Computed values

compound; space group; method; result
ordered Cs0.5K0.5GaH4; R-3; r2SCAN; "electron effective mass m_n* (density of states) 1.5 m_0; conduction band effective density of states N_c at room temperature 4.8e+19 cm⁻³; gap to the next-higher conduction band 0.87 eV; hole effective mass 3.8 m_0; density of states effective mass of holes 5.7 m_0; effective density of states for holes at room temperature 3.5e+20 cm⁻³"
NpCrHgO6; C2/c; r2SCAN; "electron effective mass m_n* (density of states) 1.8 m_0; conduction band effective density of states N_c at room temperature 6e+19 cm⁻³; energy of the next same-spin conduction band above the lowest conduction band 0.00 eV; spin splitting between the conduction band edges 1.26 eV; hole effective mass 2.1 m_0; density of states effective mass of holes 1.5 m_0"
Mg2Li3SbO6; C2/m; r2SCAN; "electron effective mass m_n* (density of states) 0.55 m_0; conduction band effective density of states N_c at room temperature 1e+19 cm⁻³; gap to the next-higher conduction band 3.18 eV; hole effective mass 2.7 m_0; density of states effective mass of holes 11 m_0; effective density of states for holes at room temperature 9e+20 cm⁻³"
C12H13ClN2O4; P21; r2SCAN+rVV10; "electron effective mass m_n* (density of states) 5.1 m_0; conduction band effective density of states N_c at room temperature 2.9e+20 cm⁻³; gap to the next-higher conduction band 0.00 eV; hole effective mass 3.5 m_0; density of states effective mass of holes 5.5 m_0; effective density of states for holes at room temperature 3.3e+20 cm⁻³"
SnS2O6; P21/c; r2SCAN; "electron effective mass m_n* (density of states) 1.4 m_0; conduction band effective density of states N_c at room temperature 4.3e+19 cm⁻³; gap to the next-higher conduction band 1.30 eV; hole effective mass 2.6 m_0; density of states effective mass of holes 2.6 m_0; effective density of states for holes at room temperature 1.1e+20 cm⁻³"
Na2IO4H; Pmn21; r2SCAN; "electron effective mass m_n* (density of states) 6.5 m_0; conduction band effective density of states N_c at room temperature 4.2e+20 cm⁻³; gap to the next-higher conduction band 0.00 eV; hole effective mass 4.4 m_0; density of states effective mass of holes 12 m_0; effective density of states for holes at room temperature 1.1e+21 cm⁻³"
CsK2SbS4; I-42m; r2SCAN+rVV10; "electron effective mass m_n* (density of states) 1.3 m_0; conduction band effective density of states N_c at room temperature 3.6e+19 cm⁻³; gap to the next-higher conduction band 1.73 eV; hole effective mass 4.5 m_0; density of states effective mass of holes 5.9 m_0; effective density of states for holes at room temperature 3.6e+20 cm⁻³"
C10H4ClMnO4S; P-1; r2SCAN+rVV10; "electron effective mass m_n* (density of states) 9.6 m_0; conduction band effective density of states N_c at room temperature 7.5e+20 cm⁻³; gap to the next-higher conduction band 0.43 eV; hole effective mass 6.2 m_0; density of states effective mass of holes 9.0 m_0; effective density of states for holes at room temperature 6.8e+20 cm⁻³"
Ba3Bi2WO9; P-3c1; r2SCAN; "electron effective mass m_n* (density of states) 2.4 m_0; conduction band effective density of states N_c at room temperature 9.3e+19 cm⁻³; gap to the next-higher conduction band 0.00 eV; hole effective mass 0.43 m_0; density of states effective mass of holes 0.47 m_0; effective density of states for holes at room temperature 8.1e+18 cm⁻³"
Cs2LiPS4; P-1; r2SCAN+rVV10; "electron effective mass m_n* (density of states) 2.5 m_0; conduction band effective density of states N_c at room temperature 1e+20 cm⁻³; gap to the next-higher conduction band 0.05 eV; hole effective mass 3.7 m_0; density of states effective mass of holes 8.4 m_0; effective density of states for holes at room temperature 6.1e+20 cm⁻³"
Mn2Ti3NbP6O24; R3; r2SCAN+U; "electron effective mass m_n* (density of states) 18 m_0; conduction band effective density of states N_c at room temperature 2e+21 cm⁻³; energy of the next same-spin conduction band above the lowest conduction band 0.18 eV; hole effective mass 21 m_0; density of states effective mass of holes 9.1 m_0; effective density of states for holes at room temperature 6.9e+20 cm⁻³"
NaAsTeO6; P-31c; r2SCAN; "electron effective mass m_n* (density of states) 0.50 m_0; conduction band effective density of states N_c at room temperature 9e+18 cm⁻³; gap to the next-higher conduction band 0.52 eV; hole effective mass 7.8 m_0; density of states effective mass of holes 11 m_0; effective density of states for holes at room temperature 8.9e+20 cm⁻³"
C9H9Cl2NO; P-1; r2SCAN+rVV10; "electron effective mass m_n* (density of states) 3.6 m_0; conduction band effective density of states N_c at room temperature 1.7e+20 cm⁻³; gap to the next-higher conduction band 0.15 eV; hole effective mass 8.8 m_0; density of states effective mass of holes 8.9 m_0; effective density of states for holes at room temperature 6.6e+20 cm⁻³"
FrCmTe4; P4/nbm; r2SCAN+rVV10; "electron effective mass m_n* (density of states) 1.6 m_0; conduction band effective density of states N_c at room temperature 4.9e+19 cm⁻³; energy of the next same-spin conduction band above the lowest conduction band 0.00 eV; hole effective mass 0.55 m_0; density of states effective mass of holes 1.3 m_0; effective density of states for holes at room temperature 3.7e+19 cm⁻³"
C10H18N8O14U; P-1; r2SCAN+rVV10; "electron effective mass m_n* (density of states) 34 m_0; conduction band effective density of states N_c at room temperature 5.1e+21 cm⁻³; gap to the next-higher conduction band 0.03 eV; hole effective mass 27 m_0; density of states effective mass of holes 16 m_0; effective density of states for holes at room temperature 1.6e+21 cm⁻³"
Ba2H3F18AsB2; P63/mmc; r2SCAN; "electron effective mass m_n* (density of states) 5.5 m_0; conduction band effective density of states N_c at room temperature 3.2e+20 cm⁻³; gap to the next-higher conduction band 0.00 eV; hole effective mass 25 m_0; density of states effective mass of holes 12 m_0; effective density of states for holes at room temperature 1e+21 cm⁻³"
Pt3Ca2O8; R-3m; r2SCAN; "electron effective mass m_n* (density of states) 5.9 m_0; conduction band effective density of states N_c at room temperature 3.6e+20 cm⁻³; gap to the next-higher conduction band 0.43 eV; hole effective mass 3.4 m_0; density of states effective mass of holes 3.2 m_0; effective density of states for holes at room temperature 1.5e+20 cm⁻³"
HfKCl14; P1; r2SCAN+rVV10; "electron effective mass m_n* (density of states) 13 m_0; conduction band effective density of states N_c at room temperature 1.2e+21 cm⁻³; energy of the next same-spin conduction band above the lowest conduction band 2.19 eV; spin splitting between the conduction band edges 2.20 eV; hole effective mass 5.4 m_0; density of states effective mass of holes 9.2 m_0"
Sn2PbRb2S4; C2/m; r2SCAN+rVV10; "electron effective mass m_n* (density of states) 1.1 m_0; conduction band effective density of states N_c at room temperature 3.1e+19 cm⁻³; gap to the next-higher conduction band 0.39 eV; hole effective mass 0.59 m_0; density of states effective mass of holes 2.9 m_0; effective density of states for holes at room temperature 1.2e+20 cm⁻³"
WTlKF6; P-31c; r2SCAN+U; "electron effective mass m_n* (density of states) 6.7 m_0; conduction band effective density of states N_c at room temperature 4.3e+20 cm⁻³; energy of the next same-spin conduction band above the lowest conduction band 0.00 eV; spin splitting between the conduction band edges 0.58 eV; hole effective mass 5.8 m_0; density of states effective mass of holes 4.3 m_0"
NpCdSr2O6; P21/c; r2SCAN; "electron effective mass m_n* (density of states) 7.3 m_0; conduction band effective density of states N_c at room temperature 4.9e+20 cm⁻³; energy of the next same-spin conduction band above the lowest conduction band 0.01 eV; density of states effective mass of holes 37 m_0; effective density of states for holes at room temperature 5.7e+21 cm⁻³; separation of the two highest valence bands in the VBM spin channel 0.39 eV"
PuMnCeO6; P42nm; r2SCAN+U; "electron effective mass m_n* (density of states) 22 m_0; conduction band effective density of states N_c at room temperature 2.6e+21 cm⁻³; energy of the next same-spin conduction band above the lowest conduction band 0.00 eV; spin splitting between the conduction band edges 0.51 eV; hole effective mass 2.1 m_0; density of states effective mass of holes 1.3 m_0"
LuAlCO; P63mc; r2SCAN; "electron effective mass m_n* (density of states) 1.4 m_0; conduction band effective density of states N_c at room temperature 4.2e+19 cm⁻³; gap to the next-higher conduction band 0.16 eV; hole effective mass 0.89 m_0; density of states effective mass of holes 1.8 m_0; effective density of states for holes at room temperature 5.9e+19 cm⁻³"
BiCaO2I; Cmcm; r2SCAN; "electron effective mass m_n* (density of states) 1.1 m_0; conduction band effective density of states N_c at room temperature 2.9e+19 cm⁻³; gap to the next-higher conduction band 0.50 eV; hole effective mass 1.0 m_0; density of states effective mass of holes 5.7 m_0; effective density of states for holes at room temperature 3.4e+20 cm⁻³"
CrLuO2; P2/c; r2SCAN+U; "electron effective mass m_n* (density of states) 1.3 m_0; conduction band effective density of states N_c at room temperature 3.7e+19 cm⁻³; energy of the next same-spin conduction band above the lowest conduction band 0.42 eV; hole effective mass 0.85 m_0; density of states effective mass of holes 1.1 m_0; effective density of states for holes at room temperature 2.8e+19 cm⁻³"
C10H22O2; P21/c; r2SCAN+rVV10; "electron effective mass m_n* (density of states) 4.4 m_0; conduction band effective density of states N_c at room temperature 2.3e+20 cm⁻³; gap to the next-higher conduction band 0.00 eV; hole effective mass 8.7 m_0; density of states effective mass of holes 7.0 m_0; effective density of states for holes at room temperature 4.7e+20 cm⁻³"
Si3H; R-3m; r2SCAN+rVV10; "electron effective mass m_n* (density of states) 2.4 m_0; conduction band effective density of states N_c at room temperature 9.2e+19 cm⁻³; gap to the next-higher conduction band 0.45 eV; hole effective mass 0.52 m_0; density of states effective mass of holes 1.9 m_0; effective density of states for holes at room temperature 6.5e+19 cm⁻³"
HfCuNaSeS2; Cmcm; r2SCAN; "electron effective mass m_n* (density of states) 1.4 m_0; conduction band effective density of states N_c at room temperature 3.9e+19 cm⁻³; gap to the next-higher conduction band 0.00 eV; hole effective mass 0.55 m_0; density of states effective mass of holes 1.7 m_0; effective density of states for holes at room temperature 5.4e+19 cm⁻³"
HfCu2Br6; R-3; r2SCAN+rVV10; "electron effective mass m_n* (density of states) 2.1 m_0; conduction band effective density of states N_c at room temperature 7.4e+19 cm⁻³; gap to the next-higher conduction band 0.41 eV; hole effective mass 1.6 m_0; density of states effective mass of holes 5.0 m_0; effective density of states for holes at room temperature 2.8e+20 cm⁻³"
Sc3YTe6; P21/m; r2SCAN+rVV10; "electron effective mass m_n* (density of states) 1.5 m_0; conduction band effective density of states N_c at room temperature 4.4e+19 cm⁻³; gap to the next-higher conduction band 0.16 eV; hole effective mass 0.53 m_0; density of states effective mass of holes 1.1 m_0; effective density of states for holes at room temperature 2.8e+19 cm⁻³"
Er3CsSe5; Pnma; r2SCAN+rVV10; "electron effective mass m_n* (density of states) 0.81 m_0; conduction band effective density of states N_c at room temperature 1.8e+19 cm⁻³; gap to the next-higher conduction band 0.00 eV; hole effective mass 1.0 m_0; density of states effective mass of holes 1.8 m_0; effective density of states for holes at room temperature 6e+19 cm⁻³"
AlInSrS4; Cmcm; r2SCAN+rVV10; "electron effective mass m_n* (density of states) 0.33 m_0; conduction band effective density of states N_c at room temperature 4.7e+18 cm⁻³; gap to the next-higher conduction band 0.66 eV; hole effective mass 1.5 m_0; density of states effective mass of holes 2.9 m_0; effective density of states for holes at room temperature 1.3e+20 cm⁻³"